At the DFT-r2SCAN level, the Zr_Cu substitution at the CSL Σ5 (310)[001] symmetric tilt boundary in θ CuAl2 (solute on the Cu site 1.4 Å away from the interface plane, boundary area of 0.91 nm² per solute atom) (remark: not checked against measurements; a lower, rearranged form isn't counted; may depend strongly on the coverage) shows an E_seg relative to a substitutional site in bulk CuAl2 (negative if bound) of -1.41 eV.
At the RPBE level, Ti substituting for Al at the coincidence interface of Al-terminated θ-CuAl2(001) with Ti(0001) (one solute atom per 1.08 nm², matched at 3:15 surface cells, rotated by 15°, Ti strained by 0.1% and -3.6%) (remark: not checked against measurements; an idealized interface, with no sites tried inside the Ti; the partner has distorted; the interface was relaxed in a higher electronic state) shows a min E_seg vs. substitutional solute in bulk CuAl2 (E_seg < 0: segregation favored) of -0.17 eV.
According to DFT-PBEsol, titanium substituting for aluminum at the coincidence interface between Al-terminated θ-CuAl2(001) and TiN(001) (one solute per 0.72 nm² of interface, lattice-matched at 1:4 surface cells with a 0° twist, mismatch strain of 0.3% and 0.3% taken up by TiN) (remark: not checked against measurements; an idealized interface, with no sites tried inside the TiN) has a min E_seg vs. substitutional solute in bulk CuAl2 (E_seg < 0: segregation favored) of -0.17 eV.